Simulation summary

Ca2PdH4 (space group I4/mmm), (100) surface plane, 3.5-Å-thick slab | PET-OMAD-S (machine-learned potential) | surface energy: 0.71 J/m2